Calculations on gallium-site zinc in gallium(III) nitride (global-minimum configuration found for each charge state) with DFT-r2SCAN (remark: not checked against measurements) yield a relaxation volume of the defect with charge -1, electron chemical potential at the VBM of 1.6 Å³, a relaxation volume of the defect with charge -1, electron chemical potential at the CBM of -4.1 Å³, a strain derivative of the defect formation energy, dE_f/dε, for biaxial tension in the (001) plane, q = -1, EF at the VBM of -1 meV/% and a strain derivative of the defect formation energy under uniaxial tension along [100], charge state -1, Fermi level at the VBM of 0 meV/%.
With DFT-r2SCAN, we obtain for the hydrogen-carbon pair (H_i–C_O) in monoclinic zirconium dioxide in P21/c (global-minimum configuration found for each charge state) (remark: not checked against measurements) a relaxation volume of the defect with charge +1, electron chemical potential at the VBM of 2.2 Å³, a relaxation volume of the defect with charge +1, electron chemical potential at the CBM of 2.3 Å³, a strain derivative of the defect formation energy, dE_f/dε, for biaxial tension in the (001) plane, q = +1, EF at the VBM of -101 meV/% and a strain derivative of the defect formation energy under uniaxial tension along [100], charge state +1, Fermi level at the VBM of -3 meV/%.
With DFT-PBEsol, we obtain for silicon at an interstitial site in gallium(III) phosphide (most stable configuration on the diffusion path) (remark: a rival form or path lies close; not checked against measurements) an Ω_rel at q = 0 of 22.4 Å³.
Calculations on N on O's site in ZrSiO4 in I41/amd (in its lowest form at each charge) with DFT-HSE06 (remark: not checked against measurements) yield an Ω_rel at q = 0 of 2.7 Å³.
Calculations on germanium-site aluminum in alpha-quartz germania in P3121 (global-minimum configuration found for each charge state) with HSEsol (remark: not checked against measurements) yield an Ω_rel at q = 0 of 2.6 Å³.
With DFT-r2SCAN, we obtain for N on C's site next to O on C's site in 4H-SiC in P63mc (in its lowest form at each charge) (remark: not checked against measurements) a relaxation volume of the defect with charge +1, electron chemical potential at the VBM of 0.9 Å³, a relaxation volume of the defect with charge +1, electron chemical potential at the CBM of 1.3 Å³, a strain derivative of the defect formation energy, dE_f/dε, for biaxial tension in the (001) plane, q = +1, EF at the VBM of -78 meV/%, a rate of change of the formation energy with uniaxial-stress tensile strain along [100], q = +1, Fermi energy at the valence band edge, lowest value over orientations of -191 meV/% and a max. dE_f/dε over orientations (uniaxial stress ∥ [100], tensile ε > 0, q = +1, EF = E_VBM) of 70 meV/%.
With DD-r2SCAN, we obtain for iridium at an interstitial site in monoclinic hafnia (global-minimum configuration found for each charge state) (remark: not checked against measurements) a relaxation volume of the defect with charge +2, electron chemical potential at the VBM of 10.0 Å³ and a relaxation volume of the defect with charge +2, electron chemical potential at the CBM of 12.5 Å³.
Calculations on boron-site vanadium in c-boron nitride (global-minimum configuration found for each charge state) with DD-r2SCAN (remark: not checked against measurements) yield a relaxation volume of the defect with charge +1, electron chemical potential at the VBM of 10.2 Å³, a relaxation volume of the defect with charge +1, electron chemical potential at the CBM of 10.8 Å³, a biaxial strain coefficient of the defect formation energy ((001) plane, tensile positive), lowest value over all orientations, charge state +1, Fermi energy at the valence-band edge of -430 meV/%, a maximum dE_f/dε over defect orientations for biaxial tensile strain in the (001) plane, q = +1, EF at the VBM of -367 meV/%, a rate of change of the formation energy with uniaxial-stress tensile strain along [110], q = +1, Fermi energy at the valence band edge, lowest value over orientations of -217 meV/% and a max. dE_f/dε over orientations (uniaxial stress ∥ [110], tensile ε > 0, q = +1, EF = E_VBM) of -185 meV/%.
Calculations on the vacancy-germanium pair (V_Al–Ge_Al) in alpha-aluminum oxide (most stable configuration on the diffusion path) with DFT-PBEsol (remark: a rival form or path lies close; not checked against measurements) yield a relaxation volume of the defect with charge -2, electron chemical potential at the VBM of 6.1 Å³ and a relaxation volume of the defect with charge -2, electron chemical potential at the CBM of -10.3 Å³.
Calculations on a copper vacancy in AlCu in C2/m (Cu site, Wyckoff position 4i, nearest neighbor Al at 2.38 Å, β = 125°) with DFT-r2SCAN yield a point-defect relaxation volume from a 240-site supercell calculation of -5.5 Å³ and a shortest vacancy–Al distance of 2.16 Å.
Calculations on Re on Cu's site in theta-CuAl2 in I4/mcm with RPBE (remark: not checked against measurements) yield a defect relaxation volume of 6.1 Å³, a formation energy sensitivity to equibiaxial tensile strain in the (001) plane, ∂E_form/∂ε of -67 meV/% and a ∂E_form/∂ε for [100] uniaxial loading with free lateral relaxation, tensile strain positive of -21 meV/%.
Calculations on an oxygen divacancy (V_O–V_O) in beta-gallium(III) oxide in C2/m (global-minimum configuration found for each charge state) with DFT-HSE06 (remark: not checked against measurements) yield a relaxation volume of the defect with charge +2, electron chemical potential at the VBM of 0.0 Å³, a relaxation volume of the defect with charge +2, electron chemical potential at the CBM of 14.9 Å³, a strain derivative of the defect formation energy, dE_f/dε, for biaxial tension in the (001) plane, q = +2, EF at the VBM of 76 meV/% and a strain derivative of the defect formation energy under uniaxial tension along [100], charge state +2, Fermi level at the VBM of -18 meV/%.